{"formula": "Si(111), with one F on each top Si atom", "case": "surface Si atom (bonded to 3 Si, and to Cl of the adsorbate; 1.6 Å below the adsorbate-free surface's top heavy atom) beside reacted HfCl4 (split into Cl3FHf (with F from the slab, on F) and Cl (on Si)), coverage 0.87 per nm²", "xc": "HSE06 ΔSCF on r2SCAN+rVV10 geometries", "remark": "its lab check passed, but had no case like this; an idealized termination; other products may be lower", "Si 2p3/2 BE (vs. E_vac of the adsorbate-free surface, one-point calibration to experiment) [eV]": 106.93, "Si 2p3/2 binding energy shift relative to the substrate peak [eV]": 0.75}
{"formula": "a-SiO2 with OH coverage of 4.1 nm⁻²", "case": "Si atom (in C6H15O3Si; bonded to 3 O, and to O of the surface) of the adsorbed product of the step O-H* + Si(OEt)4 → O-Si(OEt)3* + EtOH, adsorbed at a surface density of 0.69 × 10¹⁴ per cm²", "xc": "r2SCAN ΔSCF on r2SCAN+rVV10 geometries", "remark": "its lab check passed, but had no case like this; one small patch, and a learned potential made the glass; the surface is metastable, as it has a lower form; the product may have lower forms", "Si 2p3/2 BE (vs. E_vac of the adsorbate-free surface, one-point calibration to experiment) [eV]": 108.06, "Si 2p3/2 binding energy shift relative to the substrate peak [eV]": -0.80, "initial-state component of the Si 2p3/2 binding energy shift with respect to the substrate line [eV]": -0.89, "final-state contribution to the Si 2p3/2 core-level shift relative to the substrate peak [eV]": 0.09}